DFT results

Compound, System, Functional, Remark, Core-level Hf 4f7/2 binding-energy shift (relative to the substrate's own line) [eV]
amorphous HfO2 with 6.7 OH per nm², "surface Hf atom (bonded to 6 O, and to C of the adsorbate; 3.2 Å below the adsorbate-free surface's top heavy atom) beside intact adsorbed 1,3-dimethylimidazol-2-ylidene, coverage 0.84 per nm²", HSE06 ΔSCF on r²SCAN+rVV10 geometries, "its lab check passed, but had no case like this; one small patch, and a learned potential made the glass; less sure for a transition metal in a compound", 0.15